{"compound": "low-density a-InGaZnO4 model with ρ = 4.75 g·cm⁻³", "system": "O atom (bonded to 1 In, 1 Ga and 2 Zn; 2.65 Å from the defect) at an O vacancy (charge 0; the missing O was bonded to 2 In, 1 Ga and 1 Zn; nearest metals Ga at 2.0 Å, Zn at 2.5 Å, In at 2.6 Å, In at 2.9 Å and Zn at 3.3 Å)", "method": "r2SCAN meta-GGA", "remark": "not checked against measurements; a learned potential made the glass; with the core hole its sign may differ", "initial-state O 1s core-level binding energy shift relative to the O average in the defect-free film [eV]": 0.58, "initial-state O 1s core-level binding energy shift relative to the same atom in the defect-free structure [eV]": 0.27}